| crystal | symmetry | method | lowest zone-center optical phonon frequency (negative if imaginary) [cm⁻¹] |
|---|---|---|---|
| tetragonal In-Y-Sn compound InYSn2 | P4/mmm | LDA | 75.73 |